HSE06 on r²SCAN geometries predicts that an O atom (bonded to 1 In, 2 Ga and 1 Zn; 3.01 Å from the defect) at an O vacancy holding one H (charge -1; as H on metal; the missing O was bonded to 2 In and 1 Ga; nearest metals In at 1.8 Å, Ga at 2.1 Å, In at 2.4 Å, In at 3.5 Å and Ga at 3.5 Å) in amorphous InGaZnO4 (cooled at 270 K/ps) (remark: such values missed their lab check; a learned potential made the glass; it may ionize in a larger cell; metals trap two of the electrons, and in HSE06 such forms are almost never as stable as charge +1; the sign means little, as η is near 1) has a NQCC C_Q for ¹⁷O of -1.15 MHz.